Computed values

a collision-limit estimate on CCSD(T)//PBE0-D3(BJ) with Lindemann falloff predicts that the gas-phase reaction Al(CH3CH(CH3)O)(CH3)2 → Al(CH3CHO)(CH3)2 + CH3 (remark: not checked against measurements) has a log10 of an upper bound on the rate constant in s⁻¹ (300 °C, in 100 Pa of N2) of -12.8.